First-principles data

When [MoO(C5H7O2)(OH)2(H2O)](aq) (distorted octahedral, doublet, ligand bound by 2 carbonyl O; ligand, in any protonation state: acetylacetonate) is calculated with B3LYP-D4/C-PCM with no outer waters, the Mo–O_carbonyl distance to the ligand is 2.070 Å, the Mo–oxo bond length is 1.688 Å, the molybdenum–hydroxide bond length is 1.945 Å and the length of the Mo–O(aqua) bond is 2.500 Å.